crystal, space group, system, theory, remark, result
Ga1 N1, -, "complex formed by a Li-for-Ga substitution and a Sn-for-Ga substitution, charge 0, C1 symmetry, local vibrational mode: the 5th highest of 5, in a phonon gap", r2SCAN, -, "fraction of the mode's kinetic energy localized on the defect's Li atom 0.71; modal KE fraction (N neighbour, 2.19 Å from defect Li) 0.04; polar angle θ of the displacement relative to c (defect Li) 78 degrees"
Si, -, "complex formed by a substitutional Sb atom and a Cl interstitial defect, charge 0, C1 symmetry, local vibrational mode: the only one", r2SCAN, may depend on the cell's size and k-points, "kinetic energy distribution (KED) fraction for one silicon atom 2.08 Å from the defect's chlorine 0.37; modal KE fraction (nearby Si, higher value of 2) 0.21; fraction of the mode's kinetic energy localized on the defect's Cl atom 0.14; fractional contribution of a nearby silicon atom to the kinetic energy of the mode (lesser of 2 such contributions) 0.07"
hafnon (HfSiO₄), -, "complex formed by an Y-for-Hf substitution and a H interstitial defect, charge 0, C1 symmetry, local vibrational mode: the 2nd highest of 4, a bend or wag of H across its bond to O", r2SCAN, -, "fraction of the mode's kinetic energy localized on the defect's H atom 0.85; modal KE fraction (O neighbour, 0.99 Å from defect H) 0.05; kinetic energy fraction of the mode localized on a Si atom near the defect 0.03; polar angle θ of the displacement relative to c (defect H) 60 degrees"
beta-Ga₂O₃, C2/m, "complex formed by a Mg-for-Ga substitution and a H interstitial defect, charge 0, at a 6-fold site of Ga, C1 symmetry, local vibrational mode: the 2nd highest of 2, a bend or wag of H across its bond to O", r2SCAN, -, "fraction of the mode's kinetic energy localized on the defect's H atom 0.95; modal KE fraction (O neighbour, 0.98 Å from defect H) 0.04"
4H-SiC, P6₃mc, "complex formed by antisite C on the Si sublattice and antisite Si on the C sublattice, 4H polytype, charge 0, Cs symmetry, local vibrational mode: the highest of 4", r2SCAN, may lie within the host's longitudinal optical band, fraction of the mode's kinetic energy localized on the defect's C atom 0.65; fractional contribution to the mode kinetic energy from one C neighbor 1.65 Å from the defect's C 0.08; fraction of the mode's kinetic energy localized on the defect's Si atom 0.08; fractional contribution to the mode kinetic energy from one C neighbor 1.66 Å from the defect's C 0.07; fractional contribution to the mode kinetic energy from one C neighbor 1.67 Å from the defect's C 0.07; polar angle θ of the displacement relative to c (defect C) 71 degrees
α-quartz SiO₂, P3₂21, "complex formed by a C-for-Si substitution and a S-for-O substitution, charge 0, C1 symmetry, local vibrational mode: the 2nd highest of 3, in a phonon gap", r2SCAN, may lie within the host's longitudinal optical band, "fraction of the mode's kinetic energy localized on the defect's C atom 0.33; mode kinetic energy fraction on O at 1.39 Å from the defect C atom (higher value of 2 such neighbors) 0.15; modal KE fraction (O neighbour, 1.37 Å from defect C) 0.12; fractional contribution to the mode's kinetic energy from the smaller contributor of 2 oxygen atoms 1.39 Å from the defect's carbon 0.11; modal KE fraction (nearby Si, higher value of 2) 0.08; fractional contribution of a nearby silicon atom to the kinetic energy of the mode (lesser of 2 such contributions) 0.08"
monoclinic HfO2, P21/c, "Zr on Hf's site next to interstitial H, charge -1, C1 symmetry, local vibrational mode: the 2nd highest of 3", r2SCAN, -, fraction of the mode's kinetic energy localized on the defect's H atom 0.98
O1 Zn1, -, "O self-interstitial, charge 0, C1 but nearly Cs symmetry, local vibrational mode: the 2nd highest of 4, mostly of atoms other than the defect's O", r2SCAN, may lie within the host's longitudinal optical band, "modal KE fraction (O neighbor, 1.47 Å from defect O) 0.77; modal KE fraction (nearby Zn, higher value of 2) 0.04; fractional contribution of a nearby zinc atom to the kinetic energy of the mode (lesser of 2 such contributions) 0.03"
2H-MoS2, P63/mmc, "C on S's site next to interstitial H, 2H polytype, at the measured lattice, charge -1, C3v symmetry, local vibrational mode: the 5th highest of 5, mostly of atoms other than the defect's H and C, in a phonon gap", r2SCAN, -, fraction of the mode's kinetic energy on a Mo atom 2.12 Å from the defect's C atom (largest fraction among 3 such atoms) 0.18; 2nd largest fractional contribution to the mode kinetic energy among the 3 Mo neighbours 2.12 Å away from the C of the defect 0.17; kinetic energy fraction of the mode localised on the 3rd largest contributor of the 3 Mo neighbours at 2.12 Å from the defect C 0.15
beta-Si₃N₄, -, "complex formed by a Mg-for-Si substitution and a H interstitial defect, charge -1, C1 symmetry, local vibrational mode: the 2nd highest of 3 found about its light atoms, a bend or wag of H across its bond to N", r2SCAN, further local modes may be missing, "fraction of the mode's kinetic energy localized on the defect's H atom 0.89; modal KE fraction (N neighbour, 1.04 Å from defect H) 0.08; polar angle θ of the displacement relative to c (defect H) 89 degrees"
InGaZnO4, P2/m, "N on O's site next to N on O's site, Ga and Zn ordered in rows, charge +2, C1 symmetry, local vibrational mode: the only one, mainly a stretch of N-N", r2SCAN, the ground state's spin is unsure, E_kin(atom)/E_kin(mode) for the other of the two N atoms in the defect 0.51; fractional contribution of one of the defect's two nitrogen atoms to the kinetic energy of the mode 0.49
2H-WSe2, P63/mmc, "vacancy of Se next to interstitial H, 2H polytype, at the measured lattice, charge +1, C3v symmetry, local vibrational mode: the 2nd highest of 2, 2-fold degenerate", r2SCAN, -, fraction of the mode's kinetic energy localized on the defect's H atom 1